Simulation summary

r2SCAN+rVV10 run on RbNaTeO3 (P21/c) finished: electron band mass = 1.03 mₑ